compound, space group, theory, average volume per atom [Å³/atom]
Pm3Ta2N6, "I4/mmm, #139", r2SCAN meta-GGA, 14.4